free-standing (0001) film of hexagonal La2O3, space group P-3m1, 8 cation layers thick, indices in the a, b, c = 3.9, 3.9, 6.1 Å setting, adsorbate-free by r²SCAN+rVV10 (remark: not checked against measurements) -> surface stress along the cell's 3.93 Å edge (positive if tensile) 3.02 N/m, surface stress perpendicular to the cell's 3.93 Å edge (positive if tensile) 3.03 N/m, magnitude of the shear surface stress along the cell's 3.93 Å edge 0.01 N/m